| compound | space group | system | theory | remark | result |
|---|---|---|---|---|---|
| CdHgTe2 | R3m | (11-20) surface, 9.2 Å film | r²SCAN | doubtful: it includes the strain energy of another functional's geometry | surface energy per unit area 0.20 J m-2 |
| TiNbRu2 | P4/mmm | (110) surface, 8.6 Å film | MACE-MPA-0 (machine-learned potential) | - | surface energy per unit area 2.22 J m-2 |
| Nb2AsP(010) surface | Imm2 | 5.1 Å film | r²SCAN | - | electronic density of states near the Fermi level (within about 0.2 eV) 0.783 states/eV per atom |
| MnTe | P63/mmc | (11-20) surface, 6.3 Å film | GGA-PBE | not the ground state | electronic density of states near the Fermi level (within about 0.4 eV) 0.669 states/eV per atom; spin polarisation in the vicinity of the Fermi level -7.12 %; maximum local spin moment 3.863 μ_B |